Simulation summary

compound	space group	theory	average volume per atom [Å³ per atom]
potassium copper hafnium sulfide K2Cu2HfS4	C2/m, monoclinic	r²SCAN	20.6
ScLiOSe	I-4m2, tetragonal	r²SCAN	16.4
intermetallic CuAu2Zn	P4/mmm, tetragonal	r²SCAN	15.1
Cs2HgU3S8	Cm	r²SCAN+rVV10	32.9
Li2Cs2GeS4	P-1, triclinic	r²SCAN+rVV10	26.5
barium lanthanum palladium sulfide BaLaPdS3	Cmcm, orthorhombic	r²SCAN+rVV10	25.0
barium erbium indium sulfide Ba2ErInS5	Cmc21, orthorhombic	r²SCAN+rVV10	26.3
intermetallic Sc2AgGa3	P3m1, trigonal	r²SCAN	18.4